Calculated properties

compound, space group, theory, result
monoclinic V2NiSi2 (vanadium nickel silicide), C2/m, r2SCAN, Vzz at the Ni nucleus 1.44 ×10²¹ V/m²; Ni quadrupolar asymmetry parameter ηQ 0.85; Ni quadrupolar coupling magnitude 5.63 MHz; highest ν_NQR(Ni) 3.14 MHz
tetragonal YPS4, I4_1/acd, r2SCAN, Vzz at the P nucleus 0.45 ×10²¹ V/m²; P quadrupolar asymmetry parameter ηQ 0.81
monoclinic Ca2RhTiO6 (calcium rhodium titanium oxide), P2_1/c, r2SCAN, Vzz at the Ca nucleus -2.04 ×10²¹ V/m²; Ca quadrupolar asymmetry parameter ηQ 0.43; Ca quadrupolar coupling magnitude 2.01 MHz; highest ν_NQR(Ca) 0.422 MHz; Vzz at the Rh nucleus -2.99 ×10²¹ V/m²; Rh quadrupolar asymmetry parameter ηQ 0.73
orthorhombic LiAuSe (lithium gold selenide), Fddd, r2SCAN, Vzz at the Li nucleus -0.079 ×10²¹ V/m²; Li quadrupolar asymmetry parameter ηQ 0.86; Li quadrupolar coupling magnitude 0.077 MHz; highest ν_NQR(Li) 0.043 MHz; Vzz at the Se nucleus -20.2 ×10²¹ V/m²; Se quadrupolar asymmetry parameter ηQ 0.61
Hf2Pd3Cu2, C2/m, r2SCAN, Vzz at the Hf nucleus 5.80 ×10²¹ V/m²; Hf quadrupolar asymmetry parameter ηQ 0.68; Hf quadrupolar coupling magnitude 472 MHz; highest ν_NQR(Hf) 96.2 MHz; Vzz at the Cu nucleus 1.61 ×10²¹ V/m²; Cu quadrupolar asymmetry parameter ηQ 0.64
BiTaO4, Cm, r2SCAN, Vzz at the Bi nucleus 37.5 ×10²¹ V/m²; Bi quadrupolar asymmetry parameter ηQ 0.88; Bi quadrupolar coupling magnitude 383 MHz; highest ν_NQR(Bi) 59.6 MHz; Vzz at the Ta nucleus 14.6 ×10²¹ V/m²; Ta quadrupolar asymmetry parameter ηQ 0.30
tetragonal K2MgZnF6 (potassium magnesium zinc fluoride), P4/mmm, r2SCAN, Vzz at the K nucleus 0.10 ×10²¹ V/m²; K quadrupolar asymmetry parameter ηQ 0.88; K quadrupolar coupling magnitude 0.146 MHz; highest ν_NQR(K) 0.082 MHz; Vzz at the Mg nucleus 0.169 ×10²¹ V/m²; Mg quadrupolar asymmetry parameter ηQ 0.00
cubic intermetallic Y4MgCo, F-43m, r2SCAN, Vzz at the Mg nucleus -0.32 ×10²¹ V/m²; Mg quadrupolar asymmetry parameter ηQ 0.04; Mg quadrupolar coupling magnitude 1.52 MHz; highest ν_NQR(Mg) 0.455 MHz; Vzz at the Co nucleus 5.37 ×10²¹ V/m²; Co quadrupolar asymmetry parameter ηQ 0.13
monoclinic Pt2RhO6 (platinum rhodium oxide), C2/m, r2SCAN+rVV10, Vzz at the Rh nucleus 10.4 ×10²¹ V/m²; Rh quadrupolar asymmetry parameter ηQ 0.62
orthorhombic intermetallic WRhIr2, Amm2, r2SCAN, Vzz at the Rh nucleus -1.81 ×10²¹ V/m²; Rh quadrupolar asymmetry parameter ηQ 0.47
TaRhPtCu, I-4m2, r2SCAN, Vzz at the Cu nucleus -3.02 ×10²¹ V/m²; Cu quadrupolar asymmetry parameter ηQ 0.00; Cu quadrupolar coupling magnitude 16.1 MHz; highest ν_NQR(Cu) 8.04 MHz
trigonal Ni2GaTe3 (nickel gallium telluride), P-3m1, r2SCAN+rVV10, Vzz at the Ga nucleus 1.92 ×10²¹ V/m²; Ga quadrupolar asymmetry parameter ηQ 0.00; Ga quadrupolar coupling magnitude 7.92 MHz; highest ν_NQR(Ga) 3.96 MHz; Vzz at the Te nucleus -6.31 ×10²¹ V/m²; Te quadrupolar asymmetry parameter ηQ 0.34